Simulation summary

rhombohedral In5N4Sb (No. 160); MACE-MPA-0 (machine-learned potential) (remark: without LO-TO splitting); top zone-centre optical mode: 559 cm⁻¹
MgHg2STe2 (Cm); PBEsol (remark: without LO-TO splitting); top zone-centre optical mode: 338 cm⁻¹
L21 AlFe2V, -0.5% biaxial strain in the (001) plane; PBEsol (remark: without LO-TO splitting); top zone-centre optical mode: 395 cm⁻¹
monoclinic C22H8NiO6S12 (No. 14); MACE-MPA-0+D3(BJ) (machine-learned potential) (remark: without LO-TO splitting); top zone-centre optical mode: 3200 cm⁻¹